Compound & Space group & System & Method & *CH$_{3}$ adsorption energy ΔE from RPBE [eV] \\
\hline
CaIrSn$_{2}$ & Immm & (001) surface & RPBE & 0.90 \\